Simulation summary

r²SCAN+rVV10 predicts that the (21-34) surface plane of CaSrSe2 in R-3m, rhombohedral (CaSrSe2 termination above CaSrSe2) has a surface energy of 0.79 J/m2.
DFT (r2SCAN) predicts that H/O site exchange in NdHO in P4/nmm, tetragonal (charge: 0) has an energy to exchange two nearby atoms of 0.27 eV.
r²SCAN+rVV10 predicts that the (0001) surface plane of Y8C3O in R-3m, rhombohedral (4 Y termination above C3O) has a surface energy of 1.13 J/m2.
RPA+ on r²SCAN's orbitals gives Cl hopping between interstitial positions in anatase TiO2 (+1 charge state) (remark: this method missed its lab check) a migration barrier (within the (0 0 1) plane) of 1.13 eV.
r²SCAN+rVV10 gives SnPb7Te8 in Fm-3m, cubic a volume of 33.9 Å³/atom.
hybrid DFT (HSE06) predicts that interstitial O in Hf3GeO8 in I-42m has a transition level above valence band (+2/+1) of 0.79 eV, a transition level below conduction band (+2/+1) of 5.59 eV, a transition level above valence band (+1/0) of 0.81 eV, a transition level below conduction band (+1/0) of 5.57 eV, a transition level above valence band (0/-2) of 2.69 eV and a transition level below conduction band (0/-2) of 3.70 eV.
hybrid DFT (HSE06) gives the (2-1-112) surface plane of SrMnSe2O8 in R-3, rhombohedral (2 O (out of SrMnSe2O8) termination above SrMnSe2O6 (out of SrMnSe2O8) and SrMnSe2O8, from the bulk band edges) an electron affinity of 3.85 eV.
DFT (r2SCAN) gives the (210) surface plane of Ca2BN2H in Pnma, orthorhombic (N termination above H) a surface energy of 0.65 J/m2.
r²SCAN with HSE06 band edges predicts that the point defect Pt_Na in PtNa2Se2 in Cmc2_1, orthorhombic (on the 4a site, fractional coordinates 0, 0.06, 0) has a transition level above valence band (+1/0) of 0.60 eV, a transition level below conduction band (+1/0) of 1.23 eV, a transition level above valence band (0/-1) of 1.24 eV and a transition level below conduction band (0/-1) of 0.59 eV.
r²SCAN+rVV10 gives the (101) surface plane of AlCd2AgTe4 in I-42m, tetragonal (a half layer of Ag termination above Te) a tensile surface stress averaged over directions of 0.0 N/m.
hybrid DFT (HSE06) gives W on Ta's site in KNaSmTaO5 in P4/nmm (remark: 4f levels left out) a transition level above valence band (+1/0) of 3.72 eV, a transition level below conduction band (+1/0) of 1.36 eV, a transition level above valence band (0/-1) of 5.05 eV and a transition level below conduction band (0/-1) of 0.03 eV.
hybrid DFT (HSE06) predicts that the Mg_In-C_O associate in bixbyite In2O3 in Ia-3, cubic (remark: C_O–Mg_In(+5) may not be converged) has a metastable transition level above valence band (+5/+4) of 2.22 eV and a metastable transition level below conduction band (+5/+4) of 0.38 eV.